DFT results

HISS predicts that a near-interfacial V_Ge center in a GeO2-on-Ge(001) stack (d = 8.4 Å into Ge from interface 2, 4 bonded Ge neighbours) (remark: one site in one model; one charge is only metastable; not converged with the cell's size; the same calculation in HSE06 missed its lab check) has a trap energy E_T − E_V for the +1/0 transition, referenced to the Ge valence band of -0.05 eV and a trap energy E_T − E_V for the -3/-4 transition, referenced to the Ge valence band of 1.15 eV.